formula	symmetry	case	functional	remark	result
HgSnS<sub>2</sub> (11-20)	P-3m1	9.1 Å thick film	LDA	-	ionization energy 5.57 eV
Nb4VRu3	Cmmm	-	PET-OMat-S (machine-learned potential)	-	shear modulus (Hill average) 76.82 GPa; Young's modulus (Hill average) 206.3 GPa; highest zone-centre vibration of the computed cell 251.6 cm⁻¹; energy of mixing from V5Ru3 and Nb5Ru3 in the Cmmm structure 9.738 meV/atom; Poisson's ratio (Hill average) 0.343; longitudinal speed of sound in a polycrystal 5.837 km/s
K<sub>2</sub>HF	R-3m	-	SevenNet-0 (machine-learned potential)	-	shear modulus (Hill average) 13.33 GPa; Young's modulus (Hill average) 34.56 GPa; elastic constant C11 45.74 GPa; elastic constant C12 19.69 GPa; elastic constant C13 20.11 GPa; elastic constant C33 44.00 GPa
ordered Mg<sub>0.25</sub>Zn<sub>0.75</sub>S<sub>0.25</sub>Se<sub>0.75</sub>	Cm	antimony-on-magnesium substitution (Sb<sub>Mg</sub>), substituted fraction x = 1/4	r2SCAN+rVV10	doubtful: the moment doesn't fit the electron count, so bands are partly filled on this k-mesh	net spin moment of the cell 0.778 μB; largest spin moment on one atom 0.263 μB